Calculated properties

substitutional Al–S vacancy complex, with Al at the W site, in freestanding monolayer 2H-WS$_{2}$ was studied in HSE06 (remark: not checked against measurements), where its pairing energy (neutral pair from neutral constituents, positive = bound) equals 1.22 eV.

Mn on Mo's site beside an adatom of H in free-standing monolayer 2H-MoSe2 was studied in rev-vdW-DF2 (remark: the same atoms are lower as another defect; not checked against measurements), where its pairing energy (neutral pair from neutral constituents, positive = bound) equals 0.89 eV.

Within rev-vdW-DF2, substitutional Y–Te vacancy complex, with Y at the Mo site, in freestanding monolayer 2H-MoTe$_{2}$ (remark: its spin or shape changed in this method; not checked against measurements) is found to have a pairing energy (neutral pair from neutral constituents, positive = bound) of 0.77 eV.

Within r2SCAN+rVV10, (S_Se–V_Se) pair, both in one Se plane, in free-standing trigonal-prismatic (2H) monolayer WSe$_{2}$ (remark: not checked against measurements) is found to have a pairing energy (neutral pair from neutral constituents, positive = bound) of -0.01 eV.